We ran r²SCAN on CaCoC (space group #129) and found that its cell length a is 3.337 Å, its unit cell dimension c is 8.318 Å, its ρ is 3.982 g cm⁻³, its avg. NN distance rNN is 2.219 Å and its mean C–neighbor distance (4 nearest neighbors) is 1.949 Å. We ran r²SCAN on Re_Mn in Sc₃Zr₃MnSb₂ (space group #189) (16.7% Re-doped) and found that its cell length a is 7.707 Å, its unit cell dimension c is 3.949 Å, its average nearest-neighbor distance at the 6-coordinate dopant site is 2.666 Å and its relative change in volume per atom is -0.017 %.